Relaxed structures from a DFT study of N on O's site next to Na on Mg's site in MgO (Fm-3m)

They can include metastable forms and reference structures, such as a clean host or a free molecule. Learned potentials proposed many of the starting structures, and made any amorphous part.

A periodic cell (Mg79NNaO79, charge +3, net moment 1 μB), relaxed in HSE06:
160
Lattice="4.2019 8.4039 -8.4039 8.4039 8.4039 4.2019 8.4039 -8.4039 4.2019" pbc="T T T"
O 6.289 6.35 -6.357
Mg 4.203 6.313 -6.307
Mg 8.375 6.319 -6.312
Mg 8.393 10.502 -6.299
Mg 6.27 8.401 -6.079
O 8.387 2.122 -4.203
Mg 10.487 2.103 -4.19
O 2.1 4.171 -4.161
Mg 4.193 4.203 -4.195
O 6.288 4.207 -4.193
Mg 8.392 4.21 -4.202
O 10.481 4.225 -4.222
Mg 12.568 4.284 -4.184
O 4.209 6.289 -4.179
Mg 6.291 6.288 -4.167
O 8.379 6.315 -4.217
Mg 10.484 6.314 -4.22
Mg 8.405 8.408 -4.187
O 10.484 8.406 -4.227
O 8.39 10.503 -4.217
Mg 10.494 10.505 -4.221
O 10.5 12.603 -4.221
Mg 12.586 12.551 -4.197
Na 12.542 0.005 -4.109
O 6.316 8.402 -4.13
Mg 10.519 8.396 -2.163
O 8.408 -0.001 -2.101
Mg 10.513 0.003 -2.111
Mg 4.298 2.098 -2.093
O 6.31 2.102 -2.087
Mg 8.414 2.099 -2.106
O 10.509 2.099 -2.111
Mg 12.58 2.102 -2.082
O 14.689 2.069 -2.105
O 4.159 4.165 -2.082
Mg 6.312 4.209 -2.091
O 8.402 4.214 -2.093
Mg 10.501 4.182 -2.13
O 12.61 4.226 -2.087
Mg 14.697 4.261 -2.056
O 6.311 6.301 -2.07
Mg 8.397 6.298 -2.123
O 10.497 6.293 -2.132
Mg 12.605 6.311 -2.116
O 14.696 6.316 -2.092
Mg 16.793 6.302 -2.095
O 8.414 8.408 -2.113
O 12.612 8.408 -2.126
Mg 14.712 8.41 -2.12
O 16.763 8.406 -2.114
Mg 8.401 10.522 -2.13
O 10.501 10.508 -2.131
Mg 12.607 10.508 -2.127
O 14.689 10.501 -2.086
Mg 16.775 10.518 -2.094
Mg 10.512 12.619 -2.124
O 12.604 12.595 -2.091
Mg 14.69 12.576 -2.08
O 16.782 12.623 -2.113
O 12.648 0.007 -1.983
O 1.967 1.957 -2.037
Mg 10.496 6.187 -0.123
Mg 8.432 8.431 -0.113
O 10.531 8.397 -0.103
Mg 12.7 8.418 -0.107
Mg 10.496 10.513 -0.123
Mg 6.344 -2.106 0.001
O 8.421 -2.095 -0.009
Mg 10.518 -2.073 -0.013
Mg 4.376 -0.001 -0.002
O 6.337 0.003 -0.004
Mg 8.428 0.004 -0.008
O 10.508 0.003 0.002
Mg 12.589 0.003 0.044
O 4.09 2.045 -0.03
Mg 6.346 2.109 0.005
O 8.41 2.096 -0.009
Mg 10.51 2.084 -0.007
O 12.615 2.11 0.017
Mg 14.699 2.117 0.036
Mg 4.213 4.24 0.002
O 6.296 4.198 0.007
Mg 8.404 4.168 -0.01
O 10.505 4.179 -0.014
Mg 12.61 4.185 -0.001
O 14.706 4.205 0.006
Mg 16.815 4.208 -0.004
Mg 6.323 6.317 0.021
O 12.579 6.325 0.029
Mg 14.722 6.302 0.003
O 16.805 6.293 -0.011
Mg 18.922 6.319 -0.005
O 14.713 8.407 0
Mg 16.786 8.407 0.01
O 18.804 8.415 -0.033
O 12.568 10.486 0.039
Mg 14.72 10.516 0.002
O 8.44 6.346 0.056
Mg 2.054 2.341 0.155
Mg 10.868 7.987 1.697
O 4.123 0.007 2.039
Mg 6.246 -4.141 2.103
O 8.411 -4.134 2.087
Mg 10.499 -4.03 2.101
O 6.275 -2.075 2.08
Mg 8.396 -2.056 2.092
O 10.514 -2.054 2.101
Mg 12.621 -2.079 2.115
Mg 6.318 0.006 2.105
O 8.399 0.006 2.095
Mg 10.506 0.012 2.1
O 12.626 0.003 2.125
Mg 14.711 0.003 2.118
O 6.275 2.088 2.077
Mg 8.407 2.08 2.093
O 10.513 2.081 2.096
Mg 12.613 2.089 2.107
O 14.723 2.1 2.12
O 8.403 4.147 2.084
Mg 10.52 4.119 2.082
Mg 6.291 4.182 2.102
O 12.622 4.179 2.113
Mg 14.733 4.186 2.105
O 16.822 4.202 2.101
Mg 8.416 6.14 2.127
O 10.511 6.204 2.126
Mg 12.707 6.194 2.117
O 6.36 6.348 2.107
O 14.726 6.291 2.11
Mg 16.83 6.306 2.088
O 18.929 6.305 2.091
O 12.663 8.391 2.117
Mg 14.761 8.393 2.089
O 8.862 8.713 2.173
N 9.907 9.265 2.83
O 8.404 -6.138 4.194
O 10.509 -4.13 4.188
O 8.392 -2.076 4.193
Mg 10.505 -2.055 4.212
O 12.623 -2.085 4.214
Mg 8.404 0.007 4.186
O 10.503 0.006 4.199
Mg 12.594 0.005 4.199
O 8.391 2.087 4.192
Mg 10.503 2.074 4.2
O 12.617 2.086 4.212
Mg 14.697 2.103 4.194
O 16.822 2.111 4.223
O 10.516 4.121 4.205
Mg 12.614 4.154 4.208
O 14.703 4.212 4.213
Mg 16.816 4.236 4.178
Mg 10.488 6.069 4.209
O 8.463 6.213 4.167
O 12.538 6.355 4.179
O 14.775 0.012 4.27
O 12.593 -4.204 6.286
Mg 14.538 0.011 6.335
O 14.684 2.097 6.304
Mg 16.627 2.325 6.287

A periodic cell (Mg79NNaO79, net moment 2 μB), relaxed in HSE06:
160
Lattice="4.2019 8.4039 -8.4039 8.4039 8.4039 4.2019 8.4039 -8.4039 4.2019" pbc="T T T"
O 8.399 4.206 -6.3
Mg 4.201 6.284 -6.319
O 6.295 6.307 -6.297
Mg 8.402 6.31 -6.301
Mg 6.295 8.411 -6.296
O 8.395 8.412 -6.294
O 8.398 2.1 -4.21
Mg 10.487 2.105 -4.222
O 2.103 4.2 -4.199
Mg 4.201 4.189 -4.202
O 6.3 4.2 -4.206
Mg 8.404 4.203 -4.205
O 10.492 4.205 -4.22
O 4.202 6.271 -4.202
Mg 6.316 6.285 -4.2
O 8.4 6.309 -4.203
Mg 10.511 6.302 -4.203
O 6.286 8.413 -4.196
Mg 8.42 8.397 -4.198
O 10.511 8.402 -4.205
O 8.437 10.491 -4.195
Mg 10.515 10.501 -4.201
O 10.512 12.606 -4.2
Mg 12.563 2.124 -2.212
O 12.597 4.188 -2.212
O 8.402 0 -2.099
Mg 10.498 0 -2.108
O 12.599 0.008 -2.086
O 2.102 2.102 -2.101
Mg 4.199 2.099 -2.097
O 6.294 2.102 -2.102
Mg 8.382 2.104 -2.121
O 10.48 2.099 -2.126
O 14.67 2.099 -2.063
O 4.202 4.198 -2.099
Mg 6.299 4.199 -2.103
O 8.385 4.203 -2.117
Mg 10.511 4.208 -2.097
Mg 14.684 4.2 -2.079
O 6.296 6.305 -2.105
Mg 8.406 6.301 -2.098
O 10.504 6.304 -2.105
Mg 12.605 6.297 -2.089
O 14.705 6.3 -2.1
Mg 16.803 6.296 -2.094
Mg 6.309 8.404 -2.094
O 8.405 8.403 -2.104
Mg 10.513 8.402 -2.098
O 12.609 8.419 -2.118
Mg 14.702 8.401 -2.096
O 16.807 8.397 -2.098
Mg 8.425 10.508 -2.081
O 10.512 10.505 -2.101
Mg 12.607 10.503 -2.105
O 14.705 10.505 -2.102
Mg 16.804 10.501 -2.096
Mg 10.508 12.603 -2.099
O 12.604 12.602 -2.104
Mg 14.704 12.603 -2.102
Mg 6.296 -2.102 0
O 8.407 -2.095 0
Mg 10.491 -2.119 -0.002
Mg 12.606 -0.145 0
O 2.093 0.005 0.007
Mg 4.196 -0.001 0.002
O 6.296 -0.002 0.002
Mg 8.387 -0.007 -0.005
O 10.521 0.01 -0.007
N 12.605 2.041 -0.001
Mg 2.1 2.104 -0.01
O 4.192 2.101 0.013
Mg 6.292 2.097 -0.002
O 8.37 2.087 -0.008
Mg 10.391 2.124 -0.044
Mg 14.82 2.124 0.043
Mg 4.197 4.2 0.008
O 6.295 4.202 -0.003
Mg 8.377 4.214 -0.006
O 10.394 4.186 -0.01
O 14.816 4.186 0.01
Mg 16.833 4.214 0.005
Na 12.605 4.282 0
Mg 6.301 6.305 0.002
O 8.392 6.311 -0.003
Mg 10.519 6.296 -0.003
Mg 14.692 6.296 0.003
O 16.819 6.311 0.003
Mg 18.91 6.305 -0.003
O 12.605 6.431 0
Mg 8.408 8.399 0.001
O 10.492 8.417 -0.002
Mg 12.605 8.424 0
O 14.719 8.417 0.001
Mg 16.803 8.399 -0.001
O 18.911 8.404 -0.001
Mg 10.506 10.503 0.003
O 12.605 10.509 0
Mg 14.705 10.503 -0.004
Mg 6.302 -4.196 2.101
O 8.408 -4.197 2.097
Mg 10.507 -4.204 2.101
O 6.302 -2.093 2.101
Mg 8.405 -2.093 2.098
O 10.512 -2.097 2.094
Mg 12.606 -2.12 2.116
Mg 6.302 0.001 2.101
O 8.412 0.009 2.092
Mg 10.512 0.007 2.094
O 12.611 0.008 2.086
Mg 4.211 2.105 2.104
O 6.302 2.099 2.101
Mg 8.394 2.105 2.097
O 10.541 2.099 2.063
O 14.731 2.099 2.126
O 4.209 4.196 2.096
Mg 6.302 4.202 2.101
O 8.396 4.196 2.106
Mg 10.527 4.2 2.078
Mg 14.7 4.208 2.096
O 16.825 4.203 2.116
O 6.302 6.301 2.101
Mg 8.408 6.296 2.093
O 10.505 6.3 2.1
Mg 12.606 6.297 2.088
O 14.707 6.304 2.104
Mg 16.805 6.301 2.097
O 18.915 6.305 2.104
O 8.403 8.398 2.098
Mg 10.509 8.401 2.095
O 12.602 8.419 2.117
Mg 14.698 8.402 2.097
Mg 12.647 2.124 2.211
O 12.613 4.187 2.211
O 8.399 -6.317 4.17
Mg 8.403 -4.188 4.176
O 10.513 -4.206 4.194
O 8.408 -2.088 4.187
Mg 10.501 -2.104 4.205
O 12.604 -2.099 4.201
Mg 8.409 -0.001 4.199
O 10.512 0.005 4.194
Mg 12.606 -0.009 4.218
O 14.703 0 4.203
O 8.413 2.101 4.189
Mg 10.505 2.104 4.211
O 12.609 2.087 4.233
Mg 14.723 2.105 4.221
O 16.813 2.1 4.21
Mg 8.408 4.2 4.194
O 10.496 4.198 4.209
Mg 12.606 4.216 4.227
O 14.718 4.205 4.219
Mg 16.807 4.203 4.204
O 8.405 6.305 4.202
Mg 10.508 6.3 4.198
O 12.601 6.315 4.216
Mg 8.403 8.395 4.185
Mg 14.706 -0.006 6.303
O 14.706 2.099 6.303
Mg 16.811 2.097 6.297

A periodic cell (Mg79NNaO79, charge -1, net moment 1 μB), relaxed in HSE06:
160
Lattice="4.2019 8.4039 -8.4039 8.4039 8.4039 4.2019 8.4039 -8.4039 4.2019" pbc="T T T"
O 8.4 4.203 -6.301
Mg 4.202 6.297 -6.312
O 6.301 6.302 -6.301
Mg 6.301 8.413 -6.301
O 8.399 2.102 -4.21
Mg 10.503 2.105 -4.204
O 2.103 4.202 -4.198
Mg 4.202 4.199 -4.202
O 6.3 4.202 -4.206
Mg 8.408 4.202 -4.202
O 10.494 4.204 -4.219
O 4.202 6.288 -4.202
Mg 6.312 6.297 -4.202
O 8.405 6.303 -4.203
Mg 10.51 6.299 -4.2
O 6.309 8.386 -4.202
Mg 8.407 8.404 -4.2
O 10.505 8.402 -4.202
O 8.421 10.493 -4.2
Mg 10.505 10.501 -4.2
O 12.597 10.506 -4.198
O 10.506 12.607 -4.198
O 12.606 4.207 -2.219
O 8.402 -0.001 -2.101
Mg 10.506 0.009 -2.099
O 12.606 -0.017 -2.107
O 2.104 2.103 -2.102
Mg 4.204 2.101 -2.098
O 6.302 2.103 -2.104
Mg 8.402 2.105 -2.105
O 10.478 2.1 -2.128
Mg 12.606 2.121 -2.114
O 14.733 2.099 -2.127
O 4.206 4.202 -2.104
Mg 6.303 4.202 -2.104
O 8.387 4.205 -2.116
Mg 10.522 4.198 -2.085
Mg 14.69 4.198 -2.084
O 6.3 6.302 -2.102
Mg 8.406 6.301 -2.097
O 10.502 6.306 -2.104
Mg 12.606 6.289 -2.086
O 14.709 6.306 -2.103
Mg 16.805 6.299 -2.096
O 8.405 8.402 -2.101
Mg 10.508 8.401 -2.097
O 12.605 8.418 -2.113
Mg 14.702 8.401 -2.098
Mg 8.405 10.509 -2.097
O 10.505 10.507 -2.098
Mg 12.603 10.505 -2.104
O 14.703 10.507 -2.1
Mg 16.806 10.501 -2.101
Mg 10.504 12.606 -2.098
O 12.601 12.606 -2.099
Mg 14.704 12.606 -2.102
Mg 6.298 -2.104 -0.003
O 8.402 -2.1 0.001
Mg 10.496 -2.107 0
Mg 12.606 -0.069 0
O 2.1 -0.001 -0.002
Mg 4.201 -0.001 -0.001
O 6.302 -0.002 0
Mg 8.401 0 -0.002
O 10.499 -0.017 0
N 12.605 2.038 0
Mg 2.105 2.105 -0.001
O 4.21 2.102 -0.004
Mg 6.302 2.098 -0.002
O 8.386 2.089 -0.002
Mg 10.491 2.122 -0.001
Mg 14.719 2.121 0
Mg 4.201 4.202 0.004
O 6.3 4.203 -0.004
Mg 8.386 4.206 -0.002
O 10.386 4.208 -0.001
Na 12.605 4.242 0
O 14.824 4.207 0.001
Mg 16.824 4.206 0.002
Mg 6.302 6.308 0
O 8.389 6.317 -0.001
Mg 10.519 6.289 0
Mg 14.691 6.289 0
O 16.822 6.317 0.001
Mg 18.909 6.308 0
O 12.605 6.426 0
Mg 8.404 8.403 -0.001
O 10.492 8.418 0
Mg 12.605 8.42 0
O 14.719 8.418 -0.001
Mg 16.807 8.403 0
O 18.91 8.405 -0.003
Mg 10.501 10.505 0.002
O 12.605 10.51 0
Mg 14.71 10.505 -0.002
Mg 6.303 -4.2 2.101
O 8.407 -4.201 2.099
Mg 10.507 -4.202 2.102
Mg 4.202 -2.096 2.102
O 6.303 -2.098 2.101
Mg 8.403 -2.096 2.1
O 10.506 -2.101 2.098
Mg 12.605 -2.107 2.11
O 4.204 0.001 2.103
Mg 6.303 0 2.101
O 8.401 0.001 2.099
Mg 10.506 0.009 2.099
O 12.605 -0.017 2.107
Mg 14.705 0.009 2.099
Mg 4.204 2.105 2.1
O 6.303 2.099 2.101
Mg 8.401 2.105 2.102
O 10.477 2.1 2.127
Mg 12.605 2.122 2.114
O 14.732 2.1 2.128
O 4.219 4.204 2.09
Mg 6.302 4.204 2.101
O 8.386 4.205 2.112
Mg 10.52 4.198 2.084
Mg 14.689 4.198 2.085
O 16.823 4.205 2.116
O 6.302 6.306 2.101
Mg 8.406 6.3 2.096
O 10.502 6.306 2.103
Mg 12.605 6.289 2.086
O 14.708 6.306 2.104
Mg 16.805 6.301 2.097
O 18.911 6.303 2.102
O 8.403 8.402 2.1
Mg 10.509 8.401 2.097
O 12.606 8.418 2.113
Mg 14.703 8.401 2.097
O 12.605 4.208 2.219
O 8.405 -6.315 4.184
Mg 8.405 -4.198 4.185
O 10.52 -4.199 4.186
O 8.405 -2.087 4.187
Mg 10.501 -2.103 4.204
O 12.607 -2.101 4.203
Mg 8.404 -0.001 4.202
O 10.505 -0.001 4.204
Mg 12.603 0 4.205
O 14.705 0.001 4.204
Mg 10.5 2.105 4.203
O 12.604 2.089 4.219
Mg 14.707 2.105 4.204
O 16.811 2.102 4.21
Mg 8.403 4.202 4.198
O 10.489 4.205 4.218
Mg 12.604 4.206 4.219
O 14.717 4.204 4.219
Mg 16.803 4.202 4.202
O 8.402 6.303 4.2
Mg 10.508 6.301 4.199
O 12.604 6.317 4.217
Mg 8.405 8.404 4.199
O 12.606 -0.002 6.303
Mg 14.706 0 6.303
O 14.706 2.099 6.303
Mg 16.809 2.098 6.303

A periodic cell (Mg79NNaO79, charge +3, net moment 1 μB), relaxed in DD-r2SCAN (33.3% exact exchange):
160
Lattice="4.1658 8.3316 -8.3316 8.3316 8.3316 4.1658 8.3316 -8.3316 4.1658" pbc="T T T"
Mg 4.168 6.254 -6.25
O 6.237 6.29 -6.299
Mg 8.306 6.258 -6.255
Mg 8.323 10.408 -6.242
Mg 6.217 8.325 -6.027
O 8.316 2.099 -4.165
Mg 10.399 2.08 -4.152
Mg 4.158 4.162 -4.157
O 6.235 4.166 -4.155
Mg 8.322 4.169 -4.164
O 10.393 4.183 -4.184
O 8.309 6.256 -4.179
Mg 10.396 6.255 -4.182
Mg 8.333 8.331 -4.151
O 10.396 8.33 -4.19
O 8.319 10.408 -4.179
Mg 10.406 10.411 -4.184
Mg 12.48 12.439 -4.159
O 10.412 12.491 -4.182
Na 12.432 0.001 -4.07
O 2.083 4.13 -4.123
Mg 12.461 4.241 -4.147
O 4.173 6.23 -4.142
Mg 6.238 6.23 -4.131
O 6.262 8.325 -4.094
O 8.337 -0.006 -2.081
Mg 10.424 -0.002 -2.091
O 14.564 2.048 -2.085
Mg 4.261 2.075 -2.074
O 6.257 2.079 -2.068
Mg 8.343 2.077 -2.086
O 10.42 2.077 -2.091
Mg 12.473 2.08 -2.064
O 4.124 4.124 -2.063
Mg 10.412 4.142 -2.11
Mg 6.259 4.168 -2.072
O 8.331 4.173 -2.073
O 12.503 4.184 -2.068
O 6.258 6.242 -2.051
Mg 8.326 6.24 -2.103
O 10.408 6.235 -2.113
Mg 16.651 6.244 -2.075
Mg 12.498 6.252 -2.097
O 14.571 6.257 -2.072
Mg 6.254 8.33 -2.064
O 8.343 8.331 -2.093
Mg 10.43 8.32 -2.145
O 12.505 8.331 -2.107
Mg 14.587 8.333 -2.1
O 16.621 8.329 -2.093
Mg 8.33 10.426 -2.11
O 10.412 10.413 -2.112
Mg 12.5 10.413 -2.107
O 14.564 10.406 -2.067
Mg 16.633 10.423 -2.074
Mg 10.423 12.506 -2.104
O 12.496 12.483 -2.071
Mg 14.566 12.465 -2.061
O 16.64 12.51 -2.092
O 12.54 0.002 -1.966
O 1.948 1.92 -2.008
Mg 14.572 4.218 -2.038
Mg 10.407 6.13 -0.12
O 10.441 8.321 -0.104
Mg 12.591 8.341 -0.105
Mg 8.36 8.353 -0.109
Mg 10.407 10.417 -0.12
Mg 6.289 -2.092 0.002
O 8.349 -2.082 -0.006
Mg 10.428 -2.061 -0.011
Mg 4.34 -0.006 0
O 6.284 -0.001 -0.002
Mg 8.357 -0.001 -0.006
O 10.419 -0.002 0.004
Mg 12.482 -0.002 0.047
O 4.057 2.023 -0.028
Mg 6.292 2.087 0.007
O 8.339 2.074 -0.007
Mg 10.421 2.062 -0.005
O 12.507 2.087 0.018
Mg 14.573 2.094 0.037
Mg 8.333 4.13 -0.007
O 10.416 4.139 -0.012
Mg 12.502 4.144 0.001
Mg 4.178 4.198 0.004
O 6.243 4.158 0.008
O 14.581 4.165 0.008
Mg 16.671 4.167 -0.002
Mg 14.597 6.244 0.005
O 16.662 6.235 -0.009
Mg 6.269 6.257 0.021
O 12.471 6.267 0.03
Mg 18.761 6.261 -0.002
O 14.587 8.331 0.002
Mg 16.643 8.331 0.011
O 18.645 8.338 -0.03
O 12.461 10.391 0.04
Mg 14.595 10.421 0.004
O 8.369 6.287 0.055
Mg 2.038 2.316 0.154
Mg 10.776 7.914 1.677
O 4.09 0.003 2.024
Mg 6.196 -4.113 2.086
O 8.34 -4.105 2.071
Mg 10.408 -4.002 2.085
O 6.223 -2.063 2.064
Mg 12.513 -2.066 2.098
Mg 8.325 -2.043 2.076
O 10.425 -2.041 2.085
Mg 6.265 0.002 2.088
O 8.328 0.002 2.078
Mg 10.417 0.007 2.084
O 12.518 -0.002 2.109
O 6.223 2.067 2.061
Mg 8.336 2.058 2.077
O 10.424 2.059 2.08
Mg 12.506 2.066 2.091
O 14.597 2.078 2.104
Mg 6.24 4.143 2.085
O 8.332 4.11 2.069
Mg 10.43 4.08 2.066
O 12.515 4.139 2.096
Mg 14.607 4.146 2.088
O 4.155 4.159 2.068
O 16.678 4.161 2.085
Mg 8.346 6.089 2.111
O 10.424 6.147 2.108
Mg 12.597 6.138 2.1
O 14.6 6.233 2.093
Mg 16.686 6.248 2.072
O 18.767 6.246 2.075
O 6.306 6.289 2.09
O 12.553 8.315 2.1
Mg 14.635 8.317 2.073
O 8.78 8.618 2.154
N 9.813 9.165 2.813
Mg 16.672 4.194 4.144
O 8.391 6.158 4.134
O 12.434 6.295 4.145
O 8.334 -6.094 4.157
O 10.419 -4.1 4.153
O 8.322 -2.063 4.158
O 12.515 -2.073 4.179
Mg 10.416 -2.042 4.177
Mg 8.333 0.002 4.151
O 10.414 0.001 4.164
Mg 12.488 0 4.165
O 14.648 0.007 4.234
O 8.32 2.065 4.158
Mg 10.414 2.051 4.165
O 12.509 2.064 4.177
Mg 14.571 2.081 4.16
O 16.68 2.087 4.19
O 10.426 4.082 4.17
Mg 12.507 4.115 4.173
O 14.579 4.171 4.178
Mg 10.399 6.015 4.175
Mg 16.487 2.296 6.236
Mg 14.418 0.006 6.283
O 14.56 2.075 6.251

A periodic cell (Mg79NNaO79, net moment 2 μB), relaxed in DD-r2SCAN (33.3% exact exchange):
160
Lattice="4.1658 8.3316 -8.3316 8.3316 8.3316 4.1658 8.3316 -8.3316 4.1658" pbc="T T T"
Mg 4.165 6.231 -6.264
O 8.327 4.171 -6.244
O 6.241 6.254 -6.241
Mg 8.33 6.256 -6.246
Mg 6.241 8.339 -6.242
O 8.323 8.34 -6.239
O 8.325 2.083 -4.173
Mg 10.397 2.087 -4.185
O 2.085 4.164 -4.162
Mg 4.165 4.153 -4.165
O 6.246 4.164 -4.168
Mg 8.332 4.168 -4.167
O 10.403 4.168 -4.182
O 4.165 6.216 -4.165
Mg 6.262 6.232 -4.163
Mg 10.42 6.248 -4.165
O 8.328 6.255 -4.166
O 6.231 8.343 -4.159
Mg 8.348 8.324 -4.161
O 10.42 8.33 -4.168
O 8.367 10.402 -4.158
Mg 10.426 10.411 -4.164
O 10.422 12.498 -4.163
Mg 12.456 2.106 -2.2
O 12.489 4.151 -2.19
O 8.33 0 -2.08
Mg 10.407 0.001 -2.09
O 12.491 0.01 -2.066
O 2.084 2.084 -2.082
Mg 4.163 2.082 -2.078
O 6.24 2.084 -2.084
Mg 8.308 2.086 -2.103
O 10.39 2.081 -2.107
O 4.166 4.163 -2.08
Mg 6.244 4.164 -2.085
O 8.314 4.167 -2.097
Mg 10.421 4.173 -2.078
Mg 14.558 4.164 -2.06
Mg 8.334 6.247 -2.079
Mg 12.496 6.242 -2.07
O 14.579 6.246 -2.082
Mg 16.658 6.242 -2.075
O 6.242 6.251 -2.086
O 10.413 6.25 -2.086
Mg 6.255 8.332 -2.075
O 8.333 8.332 -2.085
Mg 10.423 8.329 -2.079
O 12.5 8.346 -2.098
Mg 14.576 8.329 -2.077
O 16.663 8.326 -2.079
Mg 8.354 10.418 -2.062
O 10.422 10.415 -2.081
Mg 12.499 10.413 -2.086
O 14.578 10.415 -2.083
Mg 16.659 10.411 -2.077
Mg 10.418 12.496 -2.08
O 12.496 12.494 -2.085
Mg 14.577 12.495 -2.082
O 14.543 2.081 -2.044
Mg 6.242 -2.083 0.001
O 8.334 -2.077 0.001
Mg 10.4 -2.1 -0.001
Mg 12.497 -0.146 0.001
O 2.075 0.005 0.008
Mg 4.16 -0.001 0.003
O 6.242 -0.002 0.003
Mg 8.314 -0.007 -0.004
O 10.431 0.012 -0.006
N 12.497 2.032 0
Mg 2.083 2.086 -0.008
O 4.156 2.083 0.013
Mg 6.237 2.08 -0.001
O 8.295 2.07 -0.007
Mg 10.293 2.107 -0.042
Mg 14.7 2.106 0.043
O 10.307 4.149 -0.009
O 14.687 4.149 0.01
Mg 4.16 4.165 0.008
O 6.24 4.167 -0.002
Mg 8.304 4.179 -0.005
Na 12.497 4.248 0
Mg 16.689 4.179 0.006
Mg 10.429 6.241 -0.002
Mg 14.565 6.241 0.003
Mg 6.246 6.251 0.003
O 8.32 6.257 -0.002
O 16.674 6.257 0.003
Mg 18.747 6.251 -0.002
O 12.497 6.374 0
Mg 8.335 8.327 0.001
O 10.402 8.345 -0.001
O 14.591 8.345 0.002
Mg 16.658 8.327 0
O 18.749 8.332 -0.001
Mg 12.497 8.352 0
Mg 10.416 10.413 0.004
O 12.497 10.419 0
Mg 14.578 10.413 -0.003
O 10.451 2.081 2.045
Mg 6.248 -4.16 2.083
O 8.336 -4.161 2.079
Mg 10.416 -4.168 2.083
O 6.248 -2.075 2.083
Mg 8.333 -2.075 2.081
O 10.421 -2.078 2.077
Mg 12.497 -2.101 2.099
Mg 6.248 0.001 2.083
O 8.339 0.009 2.075
Mg 10.421 0.008 2.077
O 12.503 0.01 2.068
Mg 4.173 2.087 2.086
O 6.248 2.081 2.083
Mg 8.323 2.087 2.081
O 14.604 2.081 2.107
O 4.172 4.16 2.079
Mg 6.248 4.166 2.083
O 8.324 4.16 2.088
Mg 10.436 4.164 2.061
Mg 14.573 4.173 2.079
O 16.68 4.167 2.098
O 6.248 6.247 2.083
Mg 8.335 6.242 2.076
O 10.415 6.246 2.083
Mg 12.497 6.242 2.071
O 14.581 6.25 2.087
Mg 16.66 6.247 2.08
O 18.752 6.251 2.087
O 8.331 8.326 2.08
Mg 10.418 8.329 2.078
O 12.494 8.346 2.099
Mg 14.571 8.329 2.08
Mg 12.538 2.106 2.201
O 12.505 4.151 2.191
O 8.327 -6.262 4.133
Mg 8.331 -4.151 4.14
O 10.422 -4.17 4.159
O 8.335 -2.071 4.152
Mg 10.41 -2.085 4.17
O 12.496 -2.081 4.166
Mg 8.336 -0.001 4.164
O 10.422 0.005 4.159
Mg 12.497 -0.009 4.182
O 14.577 0 4.167
O 8.34 2.083 4.154
Mg 10.413 2.086 4.174
O 12.501 2.07 4.2
Mg 14.597 2.087 4.186
O 16.668 2.083 4.174
Mg 8.336 4.165 4.159
O 10.406 4.162 4.174
Mg 12.497 4.18 4.192
O 14.591 4.168 4.183
Mg 16.662 4.168 4.168
Mg 10.418 6.246 4.163
O 8.332 6.251 4.167
O 12.493 6.261 4.18
Mg 8.331 8.323 4.15
Mg 14.58 -0.005 6.249
O 14.58 2.081 6.249
Mg 16.666 2.079 6.243
